* wurtzite GaN (space group P63mc), In on Ga's site next to Mn on Ga's site, charge 0, spin 2, about Cs symmetry, nucleus: Ga with 4 N at 1.94 to 1.95 Å, 3.15 Å from the atom with the most spin, mean of 2 alike: HSE06 e²qQ/h for ⁶⁹Ga -2.28 MHz, asymmetry parameter η 0.66, Voronoi spin population of the atom 0.009 electrons, Ns↑ − Ns↓ in the atom's PAW sphere 0.003 electrons, p contribution to the site's PAW-sphere spin magnetisation 0.004 electrons, d-orbital spin population in the atom's PAW sphere 0.002 electrons